Simulation summary

DFT (r2SCAN) run on CoNiCu2 (Cmmm) finished: magnetization M = 0.59 Bohr magnetons per atom
DFT-PBE run on LuMn3CoC (P6/mmm) finished: magnetization M = 1.17 Bohr magnetons per atom
MS2 run on Fe6PtCo (P4/mmm) finished: magnetization M = 2.34 Bohr magnetons per atom
DFT-PBEsol run on spinel manganese dioxide, biaxially strained by -1.5% in the (001) plane finished: magnetization M = 1.00 Bohr magnetons per atom
optB88-vdW run on C15 HfCo2 (Fd-3m), +3% axial strain in the [001] direction finished: magnetization M = 0.32 Bohr magnetons per atom
DFT-PBE run on MnVGaSn2 (Cmce) finished: magnetization M = 0.46 Bohr magnetons per atom
DFT-PBE run on EuPbTe2 (R-3m), +0.8% axial strain in the [0001] direction finished: magnetization M = 1.75 Bohr magnetons per atom
DFT-PBE run on Fe3N4 (Fd-3m) finished: magnetization M = 0.41 Bohr magnetons per atom